MoAs (space group I41md), +1% biaxial strain in the (001) plane; DFT-PBEsol; length of lattice vector a: 3.360 Å; cell parameter along the c axis: 11.37 Å; density ρ: 8.841 g/cm3; mean distance to the closest neighbouring atom: 2.548 Å; shortest Mo nearest-neighbour distance: 2.548 Å; maximum first-shell bond length around molybdenum: 2.552 Å